Computed values

With r²SCAN, we obtain for mode I cleavage on (111) in RhAl (Pm-3m) (remark: this method missed its lab check; leaves out plastic flow and lattice trapping) an ideal brittle (Griffith) fracture toughness under mode I loading of 1.25 MPa m^0.5. With ωB97M-V/SMD//B3LYP-D4, we obtain for the aqueous cleavage of the Hf-N bond of Hf(NH2)3-NHHf(NH2)3 (a cluster model of a nitrogen-rich nitride of Hf) by HF2⁻ (3 further explicit waters, etchant at 1 mol/L, a path on which the metal first binds the new group) (remark: this method missed its lab check; the metal has fewer neighbors than in many solids, so may react far more easily than its film; the metal may hold too few waters; ωB97M-V's barriers on metals are below measured ones; forms with a further bridge, which can be much lower, were left out) a largest free energy barrier at 25 °C measured from the reactants or any preceding minimum of 45.6 kJ/mol and a lg(k/s⁻¹) per bond from Eyring theory at 25 °C and c(etchant) = 1 mol/L of 4.8. Calculations on a surface O atom (bonded to Si, and to Al of the adsorbate; accepting an H bond from O; 0.2 Å below the adsorbate-free surface's top heavy atom) beside the adsorbed product of the step O-AlMe2* + O3 → O-AlMe(CH2-OOOH)* (earlier: AlMe3 monomer binds at O-H and loses Me as CH4) on SiO2(101) (α-cristobalite, single SiOH: 4.9 nm⁻²) (coverage 0.61 per nm²) with r2SCAN ΔSCF on r2SCAN+rVV10 geometries (remark: its lab check passed, but had no case like this; the product may have lower forms) yield an O 1s binding energy (referenced to the vacuum level of the adsorbate-free surface, calibrated to one measured line) of 537.04 eV, an O 1s CLS relative to the substrate component of -0.93 eV, an initial-state component of the O 1s binding energy shift with respect to the substrate line of -0.69 eV and an O 1s final-state shift vs. the substrate line of -0.24 eV. Calculations on an O atom (bonded to 3 In and 1 Zn; 2.61 Å from the defect) at an O vacancy (charge +2; the missing O was bonded to 3 In and 1 Ga; nearest metals In at 2.3 Å, In at 2.3 Å, Ga at 2.5 Å, In at 2.6 Å and In at 3.4 Å) in amorphous In-Ga-Zn oxide (In:Ga:Zn = 5:1:3) with r²SCAN (remark: not checked against measurements; a learned potential made the glass; without the cell's charged background, about 0.2 eV higher per unit of positive charge; with the core hole its sign may differ) yield an initial-state ΔBE(O 1s) vs. the O mean in the defect-free film of 0.27 eV and an O 1s binding energy shift in the initial-state approximation, relative to the same atom without the defect of 0.43 eV.